Computed values

P42/mnm MgF2(100) on I41/a NbO2(100) by r2SCAN+rVV10 -> work of separation 0.937 J/m², shortest distance across 1.96 Å, interface dipole 0.647 eV
zincblende zinc oxide by r2SCAN meta-GGA -> shear modulus 41 GPa, Young's modulus 113 GPa [measured: ZnO (P63mc): Young's modulus 125 GPa (ceramic, approximate, extrapolated to zero porosity, ultrasonic velocity); ZnO (wurtzite, P63mc): shear modulus 45 GPa]
I4/mcm Zr2Ni(110) on P6/mmm TaB2(0001) by r2SCAN+rVV10 -> work of separation 6.29 J/m², shortest distance across 2.44 Å, contact potential -2.79 eV
Fm-3m Ag(111) on I-42m Zr3GeO8(001), fit 2 by r2SCAN+rVV10 (remark: this method failed a lab check: work of separation) -> work of separation 0.707 J/m²
WSi2N4/SnS2 van der Waals heterostructure by r2SCAN+rVV10 with HSE06 band edges (remark: this method failed a lab check: barrier for holes) -> hole barrier from the lower sheet into the upper -1.69 eV
Rh(001) on Al2O3(100) (β-gallia structure) by r2SCAN+rVV10 with HSE06 band edges -> electron barrier 2.92 eV
Hf5VC3 [C2/m] by r2SCAN meta-GGA -> volume 15.5 Å³ per atom
Fm-3m GeTe(110) on P31c Ge3N4(10-10) by r2SCAN+rVV10 -> work of separation 1.73 J/m², shortest distance across 1.86 Å
Pbcn W2C(010) on P6/mmm ThIr5(0001), fit 2 by r2SCAN+rVV10 -> work of separation 5.57 J/m², shortest distance across 2.03 Å, contact potential -0.692 eV
P-3m1 Ag2F(10-10) on I-4 ZnIn2Se4(100) by r2SCAN+rVV10 with HSE06 band edges (remark: this method failed a lab check: a barrier's change between two metals on one substrate) -> electron barrier 0.605 eV, hole barrier 1.21 eV
Fm-3m ScS(100) on P4/nmm ThOTe(001) by r2SCAN+rVV10 with HSE06 band edges (remark: this method failed a lab check: a barrier's change between two metals on one substrate) -> electron barrier -0.403 eV, hole barrier 0.945 eV
Rh(001) on a Li2CO3(001) substrate by r2SCAN+rVV10 (remark: this method failed a lab check: a work of adhesion's change between two substrates) -> work of separation 0.530 J/m², work of adhesion (at most twice the metal's surface energy) 0.526 J/m², contact angle 146 degrees
I4/mmm NbPd3(101) on Im-3m W(111) by r2SCAN+rVV10 -> work of separation 5.57 J/m², shortest distance across 2.57 Å, contact potential -0.161 eV
P-4m2 Ga2AsP(100) [zincblende (110)] on Pmc21 AlGaN2(100) [wurtzite (11-20)] by r2SCAN+rVV10 -> work of separation 1.43 J/m², shortest distance across 1.79 Å, interface dipole 0.250 eV
P4/nmm SnO(001) on P21/m HfSe3(001) by r2SCAN+rVV10 with HSE06 band edges -> valence offset (film less substrate) 1.03 eV, conduction offset (film less substrate) 0.449 eV
P-3m1 La2O3(0001)/I4/mmm Sm2O2Te(101), lattice match 2 by r2SCAN+rVV10 with HSE06 band edges (remark: 4f levels left out) -> valence offset (film less substrate) -2.51 eV, conduction offset (film less substrate) 0.741 eV